First-principles data

## cubic MgAu (110) grown on orthorhombic Sb<sub>2</sub>S<sub>3</sub> (100)
r2SCAN+rVV10 results
d<sub>min</sub> (film–substrate): 2.53 Å
interfacial dipole energy: -0.144 eV

## interface between CaCd and HfO<sub>2</sub>
r2SCAN with HSE06 band edges results
remark: a learned potential made the glass; doubtful
barrier height Φ<sub>Bp</sub>: 4.60 eV

## Pmmm KAuO2(010) on F-43m InP(110), fit 2
r2SCAN+rVV10 with HSE06 band edges results
band offset VBM(KAuO<sub>2</sub>) − VBM(InP): 0.295 eV
band offset CBM(KAuO<sub>2</sub>) − CBM(InP): 1.81 eV

## BaSnO<sub>3</sub>/LaLuO<sub>3</sub> interface on a (001) Ba<sub>0.5</sub>Sr<sub>0.5</sub>ZrO<sub>3</sub> substrate
a dielectric-dependent hybrid + SOC results
band offset VBM(BaSnO<sub>3</sub>) − VBM(LaLuO<sub>3</sub>): -0.802 eV
calculated bandgap of BaSnO<sub>3</sub>: 2.89 eV
calculated bandgap of LaLuO<sub>3</sub>: 6.60 eV

## orthorhombic NaAlF<sub>4</sub> (010)/cubic Ge (111) heterojunction
r2SCAN+rVV10 with HSE06 band edges results
band offset VBM(NaAlF<sub>4</sub>) − VBM(Ge): -4.60 eV
band offset CBM(NaAlF<sub>4</sub>) − CBM(Ge): 4.02 eV

## interface between Bi (0001) and Ti-terminated Ti<sub>3</sub>SiC<sub>2</sub> (0001)
r2SCAN+rVV10 results
W<sub>sep</sub>: 1.84 J/m2
work of adhesion (limited to the metal's work of cohesion): 0.622 J/m2
Young–Dupré contact angle: 0 °
equilibrium interfacial distance d<sub>0</sub>: 2.43 Å

## rhombohedral Sr<sub>3</sub>V<sub>2</sub>O<sub>8</sub> (0001) grown on hexagonal WSe<sub>2</sub> (0001)
r2SCAN+rVV10 results
W<sub>sep</sub>: 0.379 J/m2
d<sub>min</sub> (film–substrate): 3.32 Å
interfacial dipole energy: -0.449 eV

## hexagonal SrPd<sub>5</sub> (0001)/tetragonal Sr<sub>2</sub>ZnN<sub>2</sub> (001) interface, lattice match 2
r2SCAN+rVV10 with HSE06 band edges results
remark: this method failed a lab check: a barrier's change between two metals on one substrate
barrier height Φ<sub>Bn</sub>: 0.853 eV
barrier height Φ<sub>Bp</sub>: 0.767 eV

## tetragonal WSi<sub>2</sub> (110) grown on orthorhombic Ni<sub>2</sub>Ge (101)
r2SCAN+rVV10 results
W<sub>sep</sub>: 3.68 J/m2
d<sub>min</sub> (film–substrate): 2.20 Å
contact potential difference Φ(WSi<sub>2</sub>) − Φ(Ni<sub>2</sub>Ge): -0.533 eV

## In0.625Ga0.375P0.625Sb0.375/Cd0.8125Mg0.1875S0.875Te0.125 on AlAs0.5625Sb0.4375(110)
HSE06 + SOC results
band offset VBM(In<sub>0.625</sub>Ga<sub>0.375</sub>P<sub>0.625</sub>Sb<sub>0.375</sub>) − VBM(Cd<sub>0.8125</sub>Mg<sub>0.1875</sub>S<sub>0.875</sub>Te<sub>0.125</sub>): 1.27 eV
calculated bandgap of In<sub>0.625</sub>Ga<sub>0.375</sub>P<sub>0.625</sub>Sb<sub>0.375</sub>: 0.895 eV
calculated bandgap of Cd<sub>0.8125</sub>Mg<sub>0.1875</sub>S<sub>0.875</sub>Te<sub>0.125</sub>: 1.94 eV

## tetragonal BaCu<sub>2</sub>O<sub>2</sub> (001)/tetragonal InGaP<sub>2</sub> (100) [zincblende (110)] heterojunction, lattice match 2
r2SCAN+rVV10 with HSE06 band edges results
band offset VBM(BaCu<sub>2</sub>O<sub>2</sub>) − VBM(InGaP<sub>2</sub>): 0.00818 eV
band offset CBM(BaCu<sub>2</sub>O<sub>2</sub>) − CBM(InGaP<sub>2</sub>): 0.812 eV

## TiTaC2 in I41/amd
r²SCAN results
G-modulus: 225 GPa
modulus of elasticity in tension: 542 GPa

## cubic Ti<sub>2</sub>C (100) grown on cubic LuS (100)
r2SCAN+rVV10 results
W<sub>sep</sub>: 1.72 J/m2
d<sub>min</sub> (film–substrate): 2.36 Å
contact potential difference Φ(Ti<sub>2</sub>C) − Φ(LuS): 1.57 eV

## 2D heterostructure ZrSe<sub>2</sub>/PtTe<sub>2</sub>
HSE06 with r2SCAN's spin-orbit shift results
remark: unreliable, as it has next to no gap
calculated bandgap of PtTe<sub>2</sub>: 0.646 eV
calculated bandgap of ZrSe<sub>2</sub>: 1.08 eV

## P63/mmc Ti2AlN(10-10) on P42/mnm GeO2(100)
r2SCAN+rVV10 results
d<sub>min</sub> (film–substrate): 1.78 Å
interfacial dipole energy: -1.62 eV

## hexagonal WSe<sub>2</sub> (0001) grown on orthorhombic KAs (010)
r2SCAN+rVV10 results
W<sub>sep</sub>: 0.226 J/m2
d<sub>min</sub> (film–substrate): 3.20 Å
interfacial dipole energy: 1.71 eV

## interface between Pt and ZrO<sub>2</sub>
r²SCAN results
remark: a learned potential made the glass; this method failed a lab check: effective work function on HfO₂
effective gate work function φ<sub>m</sub>,eff: 5.09 eV

## WSSe on CdPSe3
r2SCAN+rVV10 with HSE06 band edges results
remark: this method failed a lab check: barrier for holes
band offset VBM(CdPSe<sub>3</sub>) − VBM(WSSe): -0.994 eV

## interface between Fe (110) and Y<sub>2</sub>SiO<sub>5</sub> (001)
r2SCAN+rVV10 with HSE06 band edges results
barrier height Φ<sub>Bn</sub>: 2.90 eV

## interface between AlHf and Al<sub>2</sub>O<sub>3</sub>
r²SCAN results
remark: a learned potential made the glass
vacuum work function of the electrode cleaved from the insulator: 3.76 eV
unrelaxed work of adhesion: 2.39 J/m2

## cubic Nb (110) grown on monoclinic SrGa<sub>4</sub>O<sub>7</sub> (001)
r2SCAN+rVV10 results
remark: this method failed a lab check: work of separation
W<sub>sep</sub>: 2.56 J/m2

## Fm-3m MgS(100) on I-42d CdSnP2(100)
r2SCAN+rVV10 with HSE06 band edges results
band offset VBM(MgS) − VBM(CdSnP<sub>2</sub>): -0.881 eV
band offset CBM(MgS) − CBM(CdSnP<sub>2</sub>): 1.75 eV

## P4/nmm ThOTe(001) on Cmce Ba5Sb4(100)
r2SCAN+rVV10 with HSE06 band edges results
band offset VBM(ThOTe) − VBM(Ba<sub>5</sub>Sb<sub>4</sub>): -0.398 eV
band offset CBM(ThOTe) − CBM(Ba<sub>5</sub>Sb<sub>4</sub>): -0.571 eV

## tetragonal Sn (110)/rhombohedral BaTiF<sub>6</sub> (11-20) interface
r2SCAN+rVV10 with HSE06 band edges results
remark: this method failed a lab check: a barrier's change between two metals on one substrate
barrier height Φ<sub>Bn</sub>: 0.580 eV
barrier height Φ<sub>Bp</sub>: 6.06 eV